At the DFT-PBEsol level, CO$_2$ in C2/c, No. 15 shows a CBM effective mass of 0.96 m₀.